zinc-blende SiGe (space group F-43m), (110) surface, 7.9 Å film, hydrogen-capped by WC → computed minimum direct band gap 1.172 eV
NaLiNb$_2$O$_6$ (space group R3), N-on-O substitution (3-fold site), 1 in 24 by vdW-DF-cx → total magnetic moment per cell 1 μ_B, maximum local spin moment 0.647 μ_B
β1-PdZn by r2SCAN (remark: doubtful: it includes the strain energy of another functional's geometry) → ΔE$_f$ -0.59 eV atom⁻¹
NaSrAs(10$\bar{1}$0) surface (space group P$\bar{6}$2m), 13.5 Å film by PBEsol → CBM depth below vacuum 2.32 eV